DFT results

We ran r2SCAN on IrZr$_3$Hf$_4$Si$_8$ in Pm, no. 6 and found that its crystallographic density D$_x$ is 8.704 g/cm³, its ⟨d$_{NN}$⟩ is 2.560 Å, its a is 6.781 Å, its unit-cell parameter b is 3.810 Å, its length of lattice vector c is 10.37 Å and its β angle of the conventional unit cell is 90.81 °.
When SrCsBrCl$_2$ in P4mm, no. 99 is calculated with PBEsol, the crystallographic density D$_x$ is 3.274 g/cm³, the ⟨d$_{NN}$⟩ is 3.001 Å, the a is 5.600 Å, the length of lattice vector c is 6.007 Å, the mean Cl–neighbor distance (2 nearest neighbors) is 2.811 Å and the mean Br–neighbor distance (2 nearest neighbors) is 3.003 Å.
We ran PBEsol on HfZr2N4 in I-42d and found that its crystallographic density D$_x$ is 6.416 g/cm³, its ⟨d$_{NN}$⟩ is 2.047 Å, its a is 7.604 Å, its length of lattice vector c is 7.464 Å, its mean Hf–neighbor distance (4 nearest neighbors) is 2.042 Å and its mean Zr–neighbor distance (4 nearest neighbors) is 2.064 Å.
We ran PBEsol on CoIrGa6 in Pmn21 and found that its crystallographic density D$_x$ is 8.486 g/cm³, its ⟨d$_{NN}$⟩ is 2.383 Å, its a is 6.532 Å, its unit-cell parameter b is 6.340 Å, its length of lattice vector c is 6.326 Å and its mean Ir–neighbor distance (8 nearest neighbors) is 2.512 Å.
We ran PBEsol on V$_2$GaAlSe$_8$ in C2, no. 5 and found that its crystallographic density D$_x$ is 4.568 g/cm³, its ⟨d$_{NN}$⟩ is 2.300 Å, its a is 7.709 Å, its unit-cell parameter b is 10.15 Å, its length of lattice vector c is 7.711 Å and its β angle of the conventional unit cell is 90.02 °.
When Bi$_4$SbAs$_3$Se$_6$Te$_6$ in Pm, no. 6 is calculated with PBE+D3(BJ), the crystallographic density D$_x$ is 7.163 g/cm³, the ⟨d$_{NN}$⟩ is 2.890 Å, the a is 7.142 Å, the unit-cell parameter b is 4.122 Å, the length of lattice vector c is 19.22 Å and the β angle of the conventional unit cell is 97.14 °.
We ran PBEsol on Cs$_6$OBr$_4$ in R$\bar{3}$c, no. 167 and found that its crystallographic density D$_x$ is 4.127 g/cm³, its ⟨d$_{NN}$⟩ is 3.119 Å, its a is 13.55 Å, its length of lattice vector c is 17.20 Å and its mean Br–neighbor distance (6 nearest neighbors) is 3.629 Å.
When GaInO$_3$ in R3c, no. 161 is calculated with PBE, the crystallographic density D$_x$ is 6.705 g/cm³, the ⟨d$_{NN}$⟩ is 2.001 Å, the a is 5.330 Å, the length of lattice vector c is 14.04 Å and the mean Ga–neighbor distance (6 nearest neighbors) is 2.057 Å.
When SnHf3O8 in Immm is calculated with PBE, the crystallographic density D$_x$ is 8.449 g/cm³, the ⟨d$_{NN}$⟩ is 2.097 Å, the a is 6.479 Å, the unit-cell parameter b is 6.870 Å, the length of lattice vector c is 6.907 Å and the mean Hf–neighbor distance (4 nearest neighbors) is 2.101 Å.
We ran PBE on Ir$_2$Ca$_2$S$_5$O in Amm2, no. 38 and found that its crystallographic density D$_x$ is 5.910 g/cm³, its ⟨d$_{NN}$⟩ is 2.350 Å, its a is 8.239 Å, its unit-cell parameter b is 3.682 Å, its length of lattice vector c is 11.87 Å and its mean O–neighbor distance (2 nearest neighbors) is 2.157 Å.
When Ta$_3$NbO$_8$ in C2/m, no. 12 is calculated with PBEsol, the crystallographic density D$_x$ is 9.049 g/cm³, the ⟨d$_{NN}$⟩ is 2.010 Å, the a is 9.881 Å, the unit-cell parameter b is 5.739 Å, the length of lattice vector c is 4.943 Å and the β angle of the conventional unit cell is 90.02 °.
When SnCdSc in P$\bar{6}$2m, no. 189 is calculated with PBEsol, the crystallographic density D$_x$ is 6.809 g/cm³, the ⟨d$_{NN}$⟩ is 2.866 Å, the a is 7.490 Å, the length of lattice vector c is 4.158 Å and the mean Cd–neighbor distance (12 nearest neighbors) is 3.174 Å.
We ran PBEsol on RuCoSi$_4$ in P4/mmm, no. 123 and found that its crystallographic density D$_x$ is 5.559 g/cm³, its ⟨d$_{NN}$⟩ is 2.316 Å, its mean Co–neighbor distance (8 nearest neighbors) is 2.288 Å and its mean Ru–neighbor distance (8 nearest neighbors) is 2.457 Å.
We ran PBE on Ga$_5$SbP$_3$As in P1, no. 1 and found that its crystallographic density D$_x$ is 4.611 g/cm³, its ⟨d$_{NN}$⟩ is 2.425 Å, its a is 5.692 Å, its unit-cell parameter b is 6.957 Å, its length of lattice vector c is 6.969 Å and its mean P–neighbor distance (4 nearest neighbors) is 2.403 Å.
We ran PBEsol on Mg$_6$Te$_5$Se in P31m, no. 157 and found that its crystallographic density D$_x$ is 3.724 g/cm³, its ⟨d$_{NN}$⟩ is 2.699 Å, its a is 7.800 Å, its length of lattice vector c is 7.303 Å, its mean Te–neighbor distance (4 nearest neighbors) is 2.786 Å and its mean Se–neighbor distance (4 nearest neighbors) is 2.591 Å.
We ran PBEsol on Al$_2$GaInO$_6$ in R3, no. 146 and found that its crystallographic density D$_x$ is 5.743 g/cm³, its ⟨d$_{NN}$⟩ is 1.909 Å, its mean Ga–neighbor distance (6 nearest neighbors) is 2.012 Å and its mean In–neighbor distance (6 nearest neighbors) is 2.180 Å.
We ran PBE on ScGa$_2$As$_3$ in Cm, no. 8 and found that its crystallographic density D$_x$ is 4.430 g/cm³, its ⟨d$_{NN}$⟩ is 2.518 Å, its a is 15.47 Å, its unit-cell parameter b is 4.128 Å, its length of lattice vector c is 10.01 Å and its β angle of the conventional unit cell is 106.4 °.
When Al$_3$In$_2$As$_2$P$_3$ in Cm, no. 8 is calculated with PBEsol, the crystallographic density D$_x$ is 3.957 g/cm³, the ⟨d$_{NN}$⟩ is 2.420 Å, the a is 21.00 Å, the unit-cell parameter b is 4.032 Å, the length of lattice vector c is 5.697 Å and the β angle of the conventional unit cell is 105.7 °.
When Ba$_2$Si$_3$Ge in Imm2, no. 44 is calculated with PBEsol, the crystallographic density D$_x$ is 4.701 g/cm³, the ⟨d$_{NN}$⟩ is 2.685 Å, the a is 4.558 Å, the unit-cell parameter b is 4.707 Å, the length of lattice vector c is 14.21 Å and the mean Ge–neighbor distance (3 nearest neighbors) is 2.568 Å.
When CSi$_3$ in P2/m, no. 10 is calculated with PBE, the crystallographic density D$_x$ is 2.639 g/cm³, the ⟨d$_{NN}$⟩ is 1.959 Å, the a is 5.847 Å, the unit-cell parameter b is 3.408 Å, the length of lattice vector c is 6.082 Å and the β angle of the conventional unit cell is 91.72 °.
When gamma-Ge3N4 in Fd-3m is calculated with PBE, the crystallographic density D$_x$ is 6.332 g/cm³, the ⟨d$_{NN}$⟩ is 1.945 Å, the a is 8.314 Å and the mean Ge–neighbor distance (4 nearest neighbors) is 1.981 Å. Experimentally, Ge3N4 (Fd-3m) has a density of 6.57 g/cm³ (γ, spinel) and a = 8.213 Å (γ, spinel).
We ran PBEsol on rhombohedral Bi$_{2}$ScTiO$_{6}$ in R3 and found that its crystallographic density D$_x$ is 7.951 g/cm³, its ⟨d$_{NN}$⟩ is 2.077 Å, its a is 5.746 Å, its length of lattice vector c is 13.30 Å, its mean Sc–neighbor distance (6 nearest neighbors) is 2.108 Å and its mean Ti–neighbor distance (6 nearest neighbors) is 2.019 Å.
When Mg3ZnGe4Te12 in Pm is calculated with PBEsol, the crystallographic density D$_x$ is 5.641 g/cm³, the ⟨d$_{NN}$⟩ is 2.772 Å, the a is 9.936 Å, the unit-cell parameter b is 4.298 Å, the length of lattice vector c is 13.51 Å and the β angle of the conventional unit cell is 90.01 °.
We ran r2SCAN on AlGaBiInSb$_4$ in I$\bar{4}$, no. 82 and found that its crystallographic density D$_x$ is 5.516 g/cm³, its ⟨d$_{NN}$⟩ is 2.756 Å, its a is 6.416 Å, its length of lattice vector c is 13.28 Å, its mean In–neighbor distance (4 nearest neighbors) is 2.838 Å and its mean Bi–neighbor distance (4 nearest neighbors) is 3.031 Å.
We ran PBEsol on NbZrPb$_2$O$_6$ in P4/m, no. 83 and found that its crystallographic density D$_x$ is 8.553 g/cm³, its ⟨d$_{NN}$⟩ is 2.153 Å, its a is 5.714 Å, its length of lattice vector c is 4.130 Å and its mean Pb–neighbor distance (8 nearest neighbors) is 2.754 Å.
When InScGe$_2$O$_7$ in C2, no. 5 is calculated with PBEsol, the crystallographic density D$_x$ is 4.952 g/cm³, the ⟨d$_{NN}$⟩ is 1.818 Å, the a is 6.622 Å, the unit-cell parameter b is 8.773 Å, the length of lattice vector c is 4.933 Å and the β angle of the conventional unit cell is 102.6 °.
When Hg$_2$Cs$_2$Sb$_2$SeS$_5$ in Cm, no. 8 is calculated with LDA, the crystallographic density D$_x$ is 5.688 g/cm³, the ⟨d$_{NN}$⟩ is 2.662 Å, the a is 14.99 Å, the unit-cell parameter b is 4.085 Å, the length of lattice vector c is 10.96 Å and the β angle of the conventional unit cell is 90.36 °.
When Ti$_2$GeO$_6$ in C2, no. 5 is calculated with PBEsol, the crystallographic density D$_x$ is 2.853 g/cm³, the ⟨d$_{NN}$⟩ is 1.771 Å, the a is 9.251 Å, the unit-cell parameter b is 5.595 Å, the length of lattice vector c is 5.951 Å and the β angle of the conventional unit cell is 92.37 °.
We ran PBE on Fe$_2$CdBa$_3$O$_6$ in C2/m, no. 12 and found that its crystallographic density D$_x$ is 6.188 g/cm³, its ⟨d$_{NN}$⟩ is 2.179 Å, its a is 9.592 Å, its unit-cell parameter b is 5.877 Å, its length of lattice vector c is 7.001 Å and its β angle of the conventional unit cell is 95.38 °.
We ran PBEsol on Nb$_3$TaO$_{10}$ in Pm, no. 6 and found that its crystallographic density D$_x$ is 4.258 g/cm³, its ⟨d$_{NN}$⟩ is 1.852 Å, its a is 5.668 Å, its unit-cell parameter b is 3.551 Å, its length of lattice vector c is 12.01 Å and its β angle of the conventional unit cell is 90.03 °.
We ran PBEsol on ScNbO4 in Pc and found that its crystallographic density D$_x$ is 5.189 g/cm³, its ⟨d$_{NN}$⟩ is 1.977 Å, its a is 4.997 Å, its unit-cell parameter b is 5.072 Å, its length of lattice vector c is 5.164 Å and its β angle of the conventional unit cell is 99.22 °.
We ran PBEsol on SmScCo4 in F-43m (remark: doubtful) and found that its crystallographic density D$_x$ is 8.555 g/cm³, its ⟨d$_{NN}$⟩ is 2.589 Å, its a is 6.943 Å and its mean Co–neighbor distance (6 nearest neighbors) is 2.455 Å.